Computed values

hybrid DFT (HSE06) gives Na5AsS4Cl2 (Amm2) a computed Eg (direct) of 3.25 eV and a computed Eg^SOC of 3.22 eV.
hybrid DFT (HSE06) gives the rubidium tin chloride Rb4Sn3Cl10 (I4/mmm) a computed Eg (direct) of 1.49 eV, a computed Eg^SOC of 1.25 eV and a computed spin-orbit-corrected direct band-gap energy of 1.25 eV.